Computed values

Formula & Symmetry & Case & Functional & Remark & Result \\
\hline
K3RbGe2I8 & Amm2 & - & DFT-PBEsol & doubtful: it relaxed to a cell whose proportions differ from the given one's by over 8% & formation energy per atom -1.14 eV atom⁻¹ \\
MgZrSe$_{2}$ & P6$_{3}$/mmc, #194 & (10$\bar{1}$0) surface, t$_{film}$ = 9.6 Å & HISS & - & theoretical band-gap energy 0.00 eV \\
ZnCdHg2Te4 & P-42m & - & DFT-PBEsol & - & average volume per atom 32.5 Å3/atom \\
CaNbBi$_{2}$O$_{8}$ & Cmmm, #65 & - & SevenNet-0 (machine-learned potential) & without LO-TO splitting & highest phonon wavenumber at q = 0 (without LO–TO splitting) 681 cm⁻¹ \\
FeCo4Pd5 & Pmmm & - & PET-OMat-S (machine-learned potential) & - & Debye temperature (elastic) 380.5 K \\
Au8Sb & I4/mmm & (110) surface, 12.6 Å film & DFT-HSE06 & - & electron work function 4.86 eV \\
CdAl2SnO6 & R3 & neutral Al-on-Sn antisite, 40-atom cell & DFT-HSE06 & - & theoretical maximum gap around the Fermi energy 3.811 eV; theoretical gap between the highest occupied and lowest unoccupied levels 0.000 eV; cell spin magnetic moment 1 μB; largest local magnetic moment (spin contribution) 0.107 μB \\
Sc2Hf3Zr3N8 & Fmmm & - & PET-OMat-S (machine-learned potential) & - & average volume per atom 11.8 Å3/atom \\
BeZn3Se4 & P-43m & - & DFT-r2SCAN & - & average volume per atom 21.3 Å3/atom \\
YAuO$_{2}$ & R$\bar{3}$m, #166 & neutral Au monovacancy, 28 atoms per supercell & DFT-r2SCAN & - & largest local magnetic moment (spin contribution) 0.091 μB \\
Fe2Ni7 & P-31m & - & PBEsol+DMFT & - & max. long-lived d moment (PM state) 2.238 μB; largest unscreened (instantaneous) d-shell local moment 2.581 μB \\
TiCoNiZn & I-4m2 & - & SCAN+rVV10 & doubtful: it includes the strain energy of another functional's geometry & formation energy per atom -0.38 eV atom⁻¹ \\
orthorhombic MnNiGe & - & (010) surface, t$_{film}$ = 3.6 Å & DFT-r2SCAN & - & total magnetic moment per atom 1.35 μ_B/atom \\
MAX-phase V$_{2}$GaC & - & Pb dopant on a Ga site, sublattice concentration 1/8 & SCAN+rVV10 & doubtful: it includes the strain energy of another functional's geometry & energy of substitution 1.63 eV \\
SrRuCoO6 & P312 & - & DFT-HSE06 & doubtful & theoretical maximum gap around the Fermi energy 0.901 eV; theoretical gap between the highest occupied and lowest unoccupied levels 0.901 eV \\
RbTe & Pbam, #55 & Sr dopant on a Rb site, sublattice concentration 1/16 & MACE-MPA-0 (machine-learned potential) & - & energy of substitution -0.98 eV \\